Crystal, Case, Theory, Remark, Ground-state q_Bader(F) [e], Bader charge of F with the core hole (hole charge included) [e], Increase in the adsorbate's Bader electron population with the core hole (an overestimate of the charge transfer), Spread of the F 1s initial-state shifts across like atoms (highest minus lowest) [eV]
amorphous HfO₂ with a surface fluorine density of 6.7 nm⁻², "F atom (bonded to C; one of 2 alike) of intact adsorbed CHF3, adsorption density 0.84 nm⁻²", r2SCAN on r2SCAN+rVV10 geometries, "one small patch, and a learned potential made the glass; the surface is metastable, as it has a lower form", -0.65, 0.09, 0.08, 0.17